Simulation summary

With PBEsol, we obtain for the (11-20) surface of beta-USi2 in P6/mmm (10.0 Å film) a work function of 3.8 eV. In the lab, USi2 (phase not stated) shows a work function of 3 eV (thermionic emission).
With r2SCAN, we obtain for the (110) surface of Mg3Y2 in P4/mmm (5.3 Å film) a work function of 3.6 eV.
Calculations on a (110)-oriented surface of tetragonal Mo2 Ti1 in I4/mmm (8.8 Å film) with HSE06 yield a work function of 4.6 eV.
Calculations on a (110)-oriented surface of tetragonal Al3 Cu4 W1 in P4/mmm (7.8 Å film) with HSE06 (remark: doubtful) yield a work function of 4.5 eV.
Calculations on a (110)-oriented surface of tetragonal Ag1 Cu1 Sc4 in P4/mmm (6.9 Å film) with r2SCAN+D3(BJ) yield a work function of 3.3 eV.
Calculations on a (10-10)-oriented surface of hexagonal Al1 La6 Sb2 in P-62m (14.7 Å film) with HSE12 yield a work function of 2.7 eV.
With rev-vdW-DF2, we obtain for a (11-20)-oriented surface of rhombohedral Cu3 Sr1 in R-3m (8.3 Å film) a work function of 3.6 eV.
With HSE06, we obtain for a (101)-oriented surface of tetragonal Ge2 Ni2 Sr1 in I4/mmm (11.5 Å film) a work function of 4.4 eV.
With BEEF-vdW, we obtain for a (110) film of PdNi2Zn3 (about 8 Å thick) a work function of 4.7 eV.
With SOGGA, we obtain for a (11-20) film of Ni2CuIn2 (about 8 Å thick (on the ordered crystal's own axes)) a work function of 4.4 eV.
Calculations on a (110) film of TiTaMoIr (about 9 Å thick) with SG4 yield a work function of 4.6 eV.
Calculations on a film with its surfaces parallel to the (110) planes of Ba2 In1 Zn1 (about 14 Å thick, with Sr for the outermost Ba) with HSE03 yield a work function of 2.9 eV.
Calculations on a (001)-oriented surface of tetragonal Ba2 S4 V1 in I4/mmm (15.6 Å film) with PBEsol yield a work function of 3.7 eV.
With PBEsol, we obtain for a (110)-oriented surface of tetragonal Ir1 O4 Ti1 in I4$_1$md (4.6 Å film) a work function of 6.3 eV.
Calculations on a (100)-oriented surface of monoclinic Au6 Sc1 Zr2 in C2/m (6.5 Å film) with PBEsol yield a work function of 3.8 eV.
With PBEsol, we obtain for a (100)-oriented surface of orthorhombic Co5 Ti1 in Cmmm (3.5 Å film) (remark: doubtful) a work function of 4.3 eV.
With HSE03, we obtain for a neutral Te vacancy (next to 2 Ti and 1 Zr) in a sheet of Zr2TiTe6 (27-atom cell) a work function of 4.7 eV.
With r2SCAN-L, we obtain for a two-dimensional (2D) nanosheet of monoclinic Hf1 Sb1 Se4 in C2/m (1 layer) (remark: doubtful) a work function of 5.6 eV.
With r2SCAN, we obtain for a (010)-oriented surface of monoclinic Hf2 Si4 Ta3 in P2$_1$/c (10.2 Å film) a work function of 3.7 eV.
With HSE06, we obtain for a (100)-oriented surface of monoclinic Al3 Cu4 Ir3 in P2/m (16.9 Å film) a work function of 4.5 eV.
Calculations on a (100)-oriented surface of tetragonal In1 Pt2 Y2 in P4/mbm (11.5 Å film) with HSE06 yield a work function of 3.2 eV.
Calculations on the (100) surface of CaRhSi in P4/nmm (14.3 Å film) with TM yield a work function of 3.5 eV.
With r2SCAN, we obtain for a (100)-oriented surface of orthorhombic Pb3 Se1 Sn2 Te4 in Imm2 (6.7 Å film) a work function of 4.3 eV.
Calculations on a (100)-oriented surface of tetragonal Eu1 Ga4 in I4/mmm (6.5 Å film) with r2SCAN yield a work function of 4.1 eV.